interstitial H2O (molecular or as 2 OH) in a-In-Ga-Zn-O with In:Ga:Zn = 1:3:6, Fermi level at the conduction band minimum, against water vapour
functional: DFT (r2SCAN)
remark: a learned potential made the glass; not checked against measurements, and a related check on crystals missed; without dispersion
standard deviation over sites beside voids of the formation energy (charge 0, as two hydroxyls): 0.43 eV
standard deviation over sites beside voids of the formation energy (charge 0, as a whole molecule): 0.20 eV

clean Ge(001)-2×1 at an in-plane strain of −1.5%, reaction SiH2Cl2(g) → SiHCl2* + H* (dissociative adsorption) at the two atoms of one dimer (bare Ge and bare Ge), slab model with a 2.48 nm² lateral cell
functional: RPBE//r2SCAN+rVV10
remark: r2SCAN+rVV10 missed its lab check on barriers
ΔE‡ (from the adsorbed state): 0.56 eV
apparent barrier referenced to separated reactants: 0.80 eV
energy barrier of the reverse step: 1.59 eV
maximum uphill energy along the reaction pathway, from any state to any later one: 0.80 eV

gas-phase dissociative ionization e⁻ + CoMe(CO)4 → Co(CO)4⁺ + CH3 + 2 e⁻
functional: ωB97M-V//ωB97X-D3(BJ)
remark: not checked against measurements; far from the other functionals; the double hybrid and the other functionals disagree; a ground state's spin is unsure
thermodynamic threshold (T = 0 K): 8.62 eV

Ce-doped polar orthorhombic HfO2 (Pca2₁) with Ce on 6.25% of cation sites, (001) thin film, +2% epitaxial strain, one Hf30Ce2O64 SQS supercell, lowest unconstrained path found for ferroelectric switching of 32 f.u.
functional: DFT (PBEsol)
remark: not checked against measurements; the path passes a structure below both polar states; its saddle is one of uniform reversal
barrier height for polarization switching: 15.1 meV per formula unit

HfZrO4 [Cmmm], Si on O's site, on the 4g site with 1 Hf + 2 Zr neighbours at a mean 2.10 Å
functional: r2SCAN with HSE06 band edges
remark: the host's gap may be too narrow; the carriers probably lie mostly on the host's atoms
ε(2-/0) − E_v: 4.18 eV
E_c − ε(2-/0): 1.12 eV

the reaction 6 Al(CH3CH(CH2)CH3)3(g) + Ru(chd)(CO)3(g) → RuAl6(s) + C6H6(g) + 9 CH3CH(CH3)CH3(g) + 9 CH3C(CH2)CH3(g) + 3 CO(g) + H2(g), chd: 1,3-cyclohexadiene
functional: RPBE//rev-vdW-DF2
remark: this method missed its lab check, putting depositions too far uphill
reaction energy from total electronic energies: -3.56 eV
reaction free energy at 200 °C with each gas at 1 bar: -15.65 eV
reaction free energy at 300 °C with each gas at 1 bar: -17.98 eV
reaction free energy at 400 °C with each gas at 1 bar: -20.27 eV

gas-phase EI fragmentation pathway CHF3 + e⁻ → CF3 + H⁺ + 2e⁻
functional: ωB97M-V//ωB97X-D3(BJ)
thermodynamic threshold (T = 0 K): 17.98 eV

gaseous MoO2Cl(NMe2)⁺, doublet, cation of: chloro(dimethylamido)dioxomolybdenum
functional: ωB97X-D3(BJ)
centre-to-ligand Mo–O distance: 1.650 Å
molybdenum–chlorine distance: 2.214 Å
molybdenum–nitrogen distance: 2.089 Å
Cl–Mo–N valence angle: 110 degrees
minimum bond angle θ(Cl–Mo–O): 113 degrees
maximum bond angle θ(Cl-Mo-O): 114 degrees